Q: What does r2SCAN give for a neutral Mo vacancy (V_Mo) in cubic GaMo4Se8 (Mo-rich chemical potentials)?
A: The formation energy before relaxation is 2.64 eV and the change in net magnetic moment is 0.0 μ_B.